With GGA-PBEsol, we obtain for Sn5SSe2Te2 (R-3m) a shear modulus (Hill average) of 31.20 GPa, a Young's modulus (Hill average) of 78.30 GPa, an elastic constant C11 of 93.69 GPa, an elastic constant C12 of 27.16 GPa, an elastic constant C13 of 40.83 GPa and an elastic constant C33 of 74.33 GPa.
With GGA-PBEsol, we obtain for LaAgMoWO8 (I-4) a shear modulus (Hill average) of 22.72 GPa, a Young's modulus (Hill average) of 62.30 GPa, an elastic constant C11 of 123.3 GPa, an elastic constant C12 of 72.05 GPa, an elastic constant C13 of 56.67 GPa and an elastic constant C33 of 111.0 GPa.
Calculations on PbGe2Te3 (Cm) with GGA-PBEsol yield a shear modulus (Hill average) of 19.19 GPa, a Young's modulus (Hill average) of 49.59 GPa, a Poisson's ratio (Hill average) of 0.292, a longitudinal speed of sound in a polycrystal of 3.040 km/s and a transverse speed of sound in a polycrystal of 1.648 km/s.
Calculations on AlZn$_{2}$NaSe$_{3}$S (Cm, No. 8) with MACE-MPA-0 (machine-learned potential) yield a shear modulus (Hill average) of 16.28 GPa, a Young's modulus (Hill average) of 43.65 GPa, a highest zone-centre vibration of the computed cell of 395.1 cm⁻¹, a Poisson's ratio (Hill average) of 0.341, a longitudinal speed of sound in a polycrystal of 4.190 km/s and a transverse speed of sound in a polycrystal of 2.060 km/s.
With GFN1-xTB (tight binding), we obtain for CdPb$_{3}$SeTe$_{3}$ (Amm2, No. 38) (remark: doubtful: it relaxed to a cell whose proportions differ from the given one's by over 8%) a shear modulus (Hill average) of 30.29 GPa, a Young's modulus (Hill average) of 79.96 GPa, a Poisson's ratio (Hill average) of 0.320, a longitudinal speed of sound in a polycrystal of 3.648 km/s, a transverse speed of sound in a polycrystal of 1.878 km/s and an elastic Debye temperature of 204.0 K.
Calculations on Zn$_{2}$MgP$_{2}$ (P-3m1, No. 164) with SevenNet-l3i5 (machine-learned potential) yield a shear modulus (Hill average) of 17.95 GPa, a Young's modulus (Hill average) of 49.68 GPa, an elastic constant C11 of 120.2 GPa, an elastic constant C12 of 61.54 GPa, an elastic constant C13 of 42.33 GPa and an elastic constant C33 of 113.4 GPa.
With PET-OMat-S (machine-learned potential), we obtain for AlInB$_{2}$N$_{4}$ (Pmm2, No. 25) a shear modulus (Hill average) of 131.4 GPa, a Young's modulus (Hill average) of 329.1 GPa, a Poisson's ratio (Hill average) of 0.253, a longitudinal speed of sound in a polycrystal of 8.944 km/s, a transverse speed of sound in a polycrystal of 5.145 km/s and an elastic Debye temperature of 812.5 K.
With PET-OMat-S (machine-learned potential), we obtain for Ca2CuNi2 (Immm) a shear modulus (Hill average) of 32.54 GPa, a Young's modulus (Hill average) of 83.69 GPa, a Poisson's ratio (Hill average) of 0.286, a longitudinal speed of sound in a polycrystal of 4.812 km/s, a transverse speed of sound in a polycrystal of 2.634 km/s and an elastic Debye temperature of 330.7 K.
With GGA-PBEsol, we obtain for RbLiMgO2 (C2/m) a shear modulus (Hill average) of 24.51 GPa, a Young's modulus (Hill average) of 64.21 GPa, a highest zone-centre vibration of the computed cell of 600.2 cm⁻¹, a Poisson's ratio (Hill average) of 0.310, a longitudinal speed of sound in a polycrystal of 4.982 km/s and a transverse speed of sound in a polycrystal of 2.616 km/s.
With GGA-PBEsol, we obtain for SnTl$_{2}$ZnAs$_{4}$ (I-42m, No. 121) a shear modulus (Hill average) of 25.17 GPa, a Young's modulus (Hill average) of 65.17 GPa, an elastic constant C11 of 73.75 GPa, an elastic constant C12 of 42.64 GPa, an elastic constant C13 of 41.96 GPa and an elastic constant C33 of 75.16 GPa.
Calculations on KBaP (F-43m) with GGA-PBEsol yield a shear modulus (Hill average) of 12.41 GPa, a Young's modulus (Hill average) of 32.23 GPa, an elastic constant C11 of 50.47 GPa, an elastic constant C12 of 14.83 GPa and an elastic constant C44 of 9.70 GPa.
Calculations on ThBaRb$_{2}$Te$_{4}$ (P2/m, No. 10) with PET-OMat-S+D3(BJ) (machine-learned potential) yield a shear modulus (Hill average) of 13.43 GPa, a Young's modulus (Hill average) of 34.07 GPa, a Poisson's ratio (Hill average) of 0.268, a longitudinal speed of sound in a polycrystal of 2.849 km/s, a transverse speed of sound in a polycrystal of 1.603 km/s and an elastic Debye temperature of 153.1 K.